transition-state theory on r2SCAN+rVV10 predicts that the reaction [C5H9N2]* + RuO4 → [C5H9N2]O2RuO2* at a full inhibitor layer of 1,3-dimethylimidazol-2-ylidene (bound by IMe + H* → C5H9N2*; 0.7 per nm²) on methylated amorphous SiO2 (a model of SiOCH), with 2.8 Si-CH3 and 1.4 OH per nm² (1.45 nm² cell, gas at 10 Pa) (remark: not checked against measurements; a product has no bond to the surface, and might desorb; an unconfirmed saddle; one patch of a glass that a learned potential made; the slab may have a lower form; with estimated vibrations) has a decadic logarithm of the reverse reaction rate constant, k in s⁻¹, at 250 °C of 0.6. ωB97M-V//ωB97X-D3(BJ) gives the gas-phase dissociation ZrF2Cl⁺ → ZrFCl⁺ + F (remark: not checked against measurements) a 0 K dissociation energy of 6.14 eV. ωB97M-V//ωB97X-D3(BJ) predicts that the gas-phase dissociative electron attachment e⁻ + BH2(SMe) → BH2⁻ + SMe (remark: not checked against measurements; a ground state's spin is unsure) has a thermochemical onset at 0 K of 4.54 eV. DFT-PBEsol gives the jump of one solute Co atom into a neighboring Ag vacancy in Ag in Fm-3m (2.9 Å jump with fractional vector 0, 0.5, 0.5) (remark: not checked against measurements) a migration energy Em of 0.77 eV.